First-principles data

DFT-LDA gives a (010) slab of TiAl2 [Cmmm] (6.0 Å thick film) a mean distance to the closest neighbouring atom of 2.689 angstrom, a film thickness (nucleus to nucleus) of 4.157 angstrom and a smallest interatomic separation of 2.644 angstrom.